First-principles data

| formula | symmetry | method | formation energy [eV per atom] |
|---|---|---|---|
| monoclinic Cd1 Cs2 Ge1 Se4 | C2/c | r²SCAN+rVV10 | -0.99 |